First-principles data

formula; space group; theory; magnetic moment per atom [μB per atom]
Ba2C (barium carbide); #123; DFT (r2SCAN); 0.2